GeSb2SeTe3, sheet / PW91 (remark: doubtful) / electron affinity: 5.0 eV